| formula | case | functional | remark | result |
|---|---|---|---|---|
| aniline adsorbed on fluorinated anatase TiO2(101), with 5.2 terminal F and 5.2 bridging F per nm² | undissociated, 0.86 molecules/nm² | r2SCAN+rVV10 | the gap nearly closes, so it's sensitive to the cell and method | substrate deformation energy E_def,sub 0.32 eV; E_def(adsorbate) 0.10 eV; adsorbate-surface interaction energy relative to the deformed fragments -1.39 eV; nonlocal dispersion component of E_ads -0.32 eV |
| COF2 adsorption complex on clean Cu(111) | undissociated, 1.14 molecules/nm² | r2SCAN+rVV10 | - | substrate deformation energy E_def,sub 0.00 eV; E_def(adsorbate) 0.00 eV; adsorbate-surface interaction energy relative to the deformed fragments -0.26 eV; nonlocal dispersion component of E_ads -0.17 eV; ΔE_ZPE on adsorption 0.00 eV; highest normal-mode wavenumber of the adsorbate in the harmonic approximation 1913 cm^-1 |